Calculated properties

CaRhZn (010) (Pnma), 6.6 Å film | GGA-PBEsol | surface energy: 1.1 J/m^2
CoMnS3 (100) (P2_1/m), 11.3 Å film | r²SCAN (remark: doubtful) | surface energy: 0.6 J/m^2
AgHg2InS4 (Cm), (010) surface, 8.2 Å film | PET-MAD-S 1.6+D3(BJ) (machine-learned potential) | surface energy: 0.4 J/m^2
Bi2O2Se (001) (C2/c), 11.5 Å film | HSE | surface energy: 0.3 J/m^2